- GaMoO4 in I4_1md: PET-OMat-S (machine-learned potential) Hill-averaged shear modulus G_H 91.05 GPa, Hill-averaged Young's modulus 236.8 GPa, stiffness matrix element C11 372.1 GPa, stiffness matrix element C12 51.54 GPa, stiffness matrix element C13 146.7 GPa, stiffness matrix element C33 357.8 GPa
- Co2PdNi4 in R-3m: EAM (force field) Hill-averaged shear modulus G_H 68.46 GPa, Hill-averaged Young's modulus 181.6 GPa, stiffness matrix element C11 285.2 GPa, stiffness matrix element C12 126.7 GPa, stiffness matrix element C13 108.0 GPa, stiffness matrix element C33 311.4 GPa
- Ta2Ti2C3 in C2/m: PET-OMAD-S (machine-learned potential) Hill-averaged shear modulus G_H 138.6 GPa, Hill-averaged Young's modulus 342.3 GPa, isotropic Poisson ratio (VRH) 0.235, v_L (polycrystal) 6.361 km/s, speed of sound (shear waves, polycrystal) 3.743 km/s, Debye temperature from elastic constants 541.9 K
- Sr2Ni3 in Immm: PET-OMat-S (machine-learned potential) Hill-averaged shear modulus G_H 26.00 GPa, Hill-averaged Young's modulus 66.67 GPa, isotropic Poisson ratio (VRH) 0.282, v_L (polycrystal) 3.883 km/s, speed of sound (shear waves, polycrystal) 2.139 km/s, Debye temperature from elastic constants 259.2 K
- CdS in P42/mnm: PBEsol Hill-averaged shear modulus G_H 10.76 GPa, Hill-averaged Young's modulus 30.35 GPa, stiffness matrix element C11 58.78 GPa, stiffness matrix element C12 51.89 GPa, stiffness matrix element C13 50.35 GPa, stiffness matrix element C33 98.04 GPa [experimental value: CdS (P63mc): Young's modulus 45 GPa; CdS (hexagonal, P63mc): shear modulus 15 GPa (293 K, polycrystal average from single-crystal data)]
- Ta3S4 in P6_3/m: PET-OMat-S (machine-learned potential) Hill-averaged shear modulus G_H 54.63 GPa, Hill-averaged Young's modulus 137.5 GPa, stiffness matrix element C11 147.7 GPa, stiffness matrix element C12 45.60 GPa, stiffness matrix element C13 72.25 GPa, stiffness matrix element C33 199.2 GPa
- Ga3AlIn6P10 in C2: SevenNet-0 (machine-learned potential) Hill-averaged shear modulus G_H 28.24 GPa, Hill-averaged Young's modulus 73.64 GPa, max. Γ phonon freq. (computed cell) 361.1 1/cm, ΔE_mix vs. I-4m2 In3Ga2P5 and I-4m2 In3Al2P5 -0.936 meV/atom, isotropic Poisson ratio (VRH) 0.304, empirical-model Hv 4.264 GPa
- Ni2CoB in P1: PET-OMat-S (machine-learned potential) Hill-averaged shear modulus G_H 72.55 GPa, Hill-averaged Young's modulus 197.4 GPa, max. Γ phonon freq. (computed cell) 519.0 1/cm, isotropic Poisson ratio (VRH) 0.361, v_L (polycrystal) 6.297 km/s, speed of sound (shear waves, polycrystal) 2.939 km/s